Calculated properties

PET-MAD-S 1.6 (machine-learned potential) gives neutral Rh_Sn in SnNiRhLaSb [P4/nmm, No. 129] (30-atom cell, from the pure elements) a formation energy of 0.69 eV.